KSbF4 (Pmmn) / r²SCAN shifted to the HSE06 gap / energy at which direct absorption first reaches 1 per micrometre 5.91 eV / computed absorption onset energy minus bandgap 0.22 eV / energy at which direct absorption first reaches 10 per micrometre 5.94 eV / absorption coefficient at 589 nm from direct transitions 0.00 per μm / photovoltaic efficiency limit of a 0.5 μm film from direct optical transitions 0.0 %
BaTa2O6 (C2/m) / r2SCAN meta-GGA / incompressibility 94 GPa
SrAs2S4 (P1) / r²SCAN+rVV10 / dE_g/dP -66.7 meV/GPa / computed ∂Eg/∂(ln V) 1.64 eV / computed direct-gap volume deformation potential aV 1.33 eV / bulk modulus under hydrostatic loading 24.6 GPa
Cs2CuCl7 (I4/mmm) / r²SCAN+rVV10 / in-plane (ab) hole effective mass 1.7 m_0 / effective mass of holes in the c direction 7.0 m_0
Sr2ScAlO5 (Ima2) / r2SCAN meta-GGA / C44 76.1 GPa / C55 54.6 GPa / C66 68.9 GPa
Rb (Fm-3m) / r2SCAN meta-GGA / absorptive part of the interband relative permittivity at 0.5 eV 0.03 / absorptive part of the interband relative permittivity at 0.75 eV 0.13 / absorptive part of the interband relative permittivity at 1 eV 0.23 / absorptive part of the interband relative permittivity at 1.25 eV 0.22 / absorptive part of the interband relative permittivity at 1.5 eV 0.19 / absorptive part of the interband relative permittivity at 2 eV 0.21
TbPtGe (Pnma) / r2SCAN meta-GGA / absorptive part of the interband relative permittivity at 0.5 eV 28 / absorptive part of the interband relative permittivity at 0.75 eV 25 / absorptive part of the interband relative permittivity at 1 eV 20 / absorptive part of the interband relative permittivity at 1.25 eV 16 / absorptive part of the interband relative permittivity at 1.5 eV 18 / absorptive part of the interband relative permittivity at 2 eV 14
BaGd2ZnO5 (Pnma) / r2SCAN meta-GGA / 3d orbital population per Zn atom (occupied states) 9.9 / zinc 3d band centre (filled states only, valence band top at zero) -5.13 eV / 2p orbital population per O atom (occupied states) 5.1 / oxygen 2p band centre (filled states only, valence band top at zero) -2.05 eV
Zr2FeCo3 (P63/mmc) / r2SCAN meta-GGA / electronic DOS at the Fermi energy 0.75 per eV per atom
CeOBr2 (P2_1/m) / HSE06 hybrid DFT / computed energy gap 2.22 eV
Tl2AgCuCl5 (Cmc2_1) / r²SCAN+U+rVV10 / average Bader charge of Tl 0.79 e / average Bader charge of Ag 0.68 e / average Bader charge of Cu 0.80 e / average Bader charge of Cl -0.61 e
Fe3NiAs8 (P2/m) / r2SCAN meta-GGA / 4p orbital population per As atom (occupied states) 3.4 / As 4p-band center vs. EF (occupied states) -3.70 eV
Ba2Pd2Ag (Immm) / r2SCAN meta-GGA / CIE 1976 lightness 72 / a* (CIELAB colour) 2 / b* 1 / C* value in CIELAB color space 2
Cs2PaI8 (C2/m) / r²SCAN+rVV10 / current spin polarisation P -3 %
Fe2Pt4Cu3 (C2/m) / r2SCAN meta-GGA / Fe 3d projected DOS at the Fermi level (states/eV per Fe atom) 0.54 / Pt 5d projected DOS at the Fermi level (states/eV per Pt atom) 0.29 / Cu 3d projected DOS at the Fermi level (states/eV per Cu atom) 0.12
Zr2VCo3 (P6_3/mmc) / r2SCAN meta-GGA / magnetic moment per atom 0.00 μ_B/atom